Simulation summary

hexagonal Sc$_{2}$Fe$_{3}$Ga (No. 194) | GGA-PBEsol | magnetic moment 0.63 μB/atom
alpha-cobalt, +1.6% biaxial strain parallel to (0001) | GGA-PBE | magnetic moment 1.61 μB/atom [experimental value: unstrained Co (P63/mmc): saturation moment per atom = 1.751 μB]
hexagonal SbVSe$_{4}$ (No. 187), +1% biaxial strain parallel to (0001) | DFT-LDA | magnetic moment 0.14 μB/atom
hexagonal MnFeGe$_{2}$ (No. 191), -0.5% biaxial strain parallel to (0001) | DFT-LDA | magnetic moment 0.64 μB/atom